Crystal, Symmetry, Theory, First-stage gravimetric magnesium release capacity [%]
Mg3Rh3Ge, R-3m, r²SCAN, 5.4